First-principles data

orthorhombic barium tetratitanate in Pmmn, No. 59 was studied in r2SCAN0, where its heat of formation equals -3.43 eV/atom.
V on Rh's site in ZnRh2O4 in Fd-3m was studied in r2SCAN with HSE06 band edges, where its trap depth Ec − Et (0/-1) equals 0.13 eV.
Within r2SCAN+rVV10, orthorhombic Ba2GaTiS5 in Cmc21, No. 36 is found to have an antiferromagnetic-to-paramagnetic transition temperature of 6.8 K, a mean-field critical temperature of 42 K and a Curie–Weiss temperature of 30 K.
Within r²SCAN, orthorhombic Pd6PtAu3 in Pbam, No. 55 is found to have a principal component of the electric field gradient at the platinum site of -5.07 ×10²¹ V/m² and a Pt-site field-gradient asymmetry parameter of 0.43.
monoclinic Ba4Zn3Ga2 in C2/m, No. 12 was studied in r²SCAN, where its ρλ product along the least favorable axis equals 88.9 ×10⁻¹⁶ Ω m².
Within HSE, As on a lattice site adjacent to As on a lattice site (As_C–As_C) in cubic diamond (carbon) (remark: As_C–As_C(-2) is lower with its parts further apart) is found to have a pairing energy for (As_C–As_C)′′ from As_C^{×} + As_C^{×} + 2 e⁻ (positive means attraction) of 1.16 eV.
Within r2SCAN with HSE06 band edges, interstitial Ge (Ge_i) in orthorhombic lithium metagermanate in Cmc21, No. 36 (remark: further charges may be stable) is found to have an emission FWHM at 300 K for electron capture in charge state +4 of 0.69 eV.
Within r2SCAN+rVV10 with HSE06 band edges, monolayer Bi2Te3 on TaN(100) (remark: this method failed a lab check: a barrier's change between two contacts, against spectra) is found to have an electron barrier height of -1.139 eV and a hole barrier height of 1.577 eV.
Within r²SCAN, tetragonal LaFeP in P4/nmm, No. 129 (remark: The state that began with all its spins parallel has moments of quite other sizes, and lies 63 meV per spin above this order in r2SCAN+rVV10, which is far less than in the model. So its spins don't follow the model, and none of these values can be relied on) is found to have an antiferromagnetic-to-paramagnetic transition temperature of 277 K and a velocity of the slowest spin waves of 71 km/s.
Nb on Hf's site in tetragonal SrHfO3 in I4/mcm (in the growth that favours it most) was studied in r2SCAN with HSE06 band edges (remark: further charges may be stable; The perfect crystal gains by a distortion that a defect or a carrier set off in another calculation, so it is probably unstable at 0 K, and these numbers are for the undistorted form), where its defect formation energy at mid-gap equals -1.10 eV.
Within r2SCAN+rVV10 with HSE06 band edges, a substitutional Mn impurity at the Sn site (Mn_Sn) in tetragonal Ba13Sn8Si6As22 in I-42m, No. 121 (in the growth that favours it most) is found to have a charge-state 0 formation energy (EF at the VB maximum) of 1.07 eV.
Within r2SCAN + SOC, orthorhombic Mn4Co3Ru in Pmmm, No. 47 is found to have a Ru orbital magnetic moment (spin quantization axis along a) of 0.075 μ_B and a m_orb(Ru) for M ∥ b of 0.070 μ_B.
The 193Ir Mössbauer spectrum of rhombohedral LaIrPd2Al4 in R-3m, No. 166 was studied in r²SCAN, where its quadrupolar splitting for Ir equals 0.23 mm/s, its principal component of the electric field gradient at the iridium site equals 1.48 ×10²¹ V/m² and its Ir-site field-gradient asymmetry parameter equals 0.00.
Within r²SCAN, orthorhombic Cu2SiS3 in Cmc21, No. 36 (remark: signs depend on the cell's orientation) is found to have a r33^el of 0.04 pm/V and a r23^el of 0.05 pm/V.
tetragonal Ba2CaZn2 in P4/mbm, No. 127 was studied in r²SCAN, where its ρλ product along the least favorable axis equals 34.3 ×10⁻¹⁶ Ω m².
Within vdW-DF-cx, CrSb2 in Pnnm is found to have a heat of formation of 0.06 eV/atom.
Within r2SCAN with HSE06 band edges, a substitutional O impurity at the N site (O_N) in rock salt yttrium mononitride (in the growth that favours it most) (remark: further charges may be stable; Its formation energy is below zero at every Fermi level, so either the crystal takes up this defect in bulk, or a competing phase that would limit it isn't listed) is found to have a charge-state 0 formation energy (EF at the VB maximum) of -0.58 eV.
tetragonal WRh5Pt2 in I4/mmm, No. 139 was studied in r²SCAN, where its principal component of the electric field gradient at the platinum site equals 4.96 ×10²¹ V/m² and its Pt-site field-gradient asymmetry parameter equals 0.00.
ScHfZrRh in P4mm was studied in r²SCAN, where its number of electrons outside the atoms per formula unit equals 0.08.
Holes in Sr3In4Pb in Cmcm was studied in r2SCAN + SOC (remark: The undoped crystal's own electrons and holes change the coefficient by 10 μV/K or more up to 10²⁰ per cm³ at 300 K, up to 10²¹ at 600 K and up to 10²¹ at 900 K, and the second set's often at heavier doping and lower temperature too. Those values hang on the overlap, and on giving electrons and holes the same relaxation time. r2SCAN can close a real gap. HSE06 gives these bands no gap), where its Seebeck coefficient S at T = 600 K and doping concentration 1e+18 cm⁻³ equals 2 μV K⁻¹, its Seebeck coefficient S at T = 600 K and doping concentration 1e+19 cm⁻³ equals 2 μV K⁻¹ and its Seebeck coefficient S at T = 600 K and doping concentration 1e+20 cm⁻³ equals 5 μV K⁻¹.
Mn on Sc's site in Sr2BiScO6 in P21/c (in the growth that favours it most) was studied in r2SCAN with HSE06 band edges (remark: further charges may be stable), where its charge-state +1 formation energy (EF at the VB maximum) equals -0.94 eV and its charge-state 0 formation energy (EF at the VB maximum) equals 1.43 eV.
Within HSE06 + SOC, CuSnSbSe3 in P21/m is found to have an intrinsic Seebeck coefficient along the least conductive principal axis at 300 K of -62 μV K⁻¹ and an intrinsic Seebeck coefficient along the least conductive principal axis at 600 K of 0 μV K⁻¹.
cubic ScHfFeIr in F-43m, No. 216 was studied in r2SCAN + SOC, where its orbital moment of Fe for c-axis magnetisation equals 0.007 μ_B, its orbital moment of Ir for c-axis magnetisation equals 0.018 μ_B, its Fe orbital magnetic moment (spin quantization axis along a) equals 0.013 μ_B and its Ir orbital magnetic moment (spin quantization axis along a) equals 0.012 μ_B.
FeRhSn4 in I422 was studied in r2SCAN + SOC, where its anisotropy constant K equals 0.18 MJ/m³ and its MCA energy equals 0.13 meV per magnetic atom.